First-principles data

Ba2PtNi (11-20) surface (R3m), 8.6 Å slab | DFT (LDA) (remark: doubtful: the smearing may have much effect on the result) | net magnetic moment μ 0.00 μB per atom
Hf2NbMn3 (P4/mmm) | BEEF-vdW | net magnetic moment μ 0.18 μB per atom
MnRhCl6 (C2), two-dimensional (2D) nanosheet, 1 layer thick | PBEsol+SOC | net magnetic moment μ 0.50 μB per atom
TaFeTe2 (P3m1), two-dimensional (2D) nanosheet, 3 layers thick | rVV10 | net magnetic moment μ 0.23 μB per atom
YbFe4Ge2 (100) surface (P42/mnm), 7.1 Å slab | DFT-HSE06 | net magnetic moment μ 1.44 μB per atom
Co4Ni (Immm) | DFT-r2SCAN | net magnetic moment μ 1.58 μB per atom
Cu2BrCl3 (Pm) | HSE06+D3(BJ) | net magnetic moment μ 0.33 μB per atom
MoInO4 (P21/c), (001) surface, 3.6 Å film | DFT-r2SCAN | net magnetic moment μ 0.17 μB per atom
RhCo (110) surface (I41/amd), 9.0 Å slab | r2SCAN+rVV10 | net magnetic moment μ 1.52 μB per atom
FeSb2F8 (C2/m) | DFT-r2SCAN | net magnetic moment μ 0.36 μB per atom
ZrCoC (P-62m), (10-10) surface, 5.1 Å film | HSE12s | net magnetic moment μ 0.55 μB per atom
Mg4MnPd5 (P4/mmm), (110) surface, 8.5 Å film | DFT-r2SCAN (remark: not the ground state) | net magnetic moment μ 0.48 μB per atom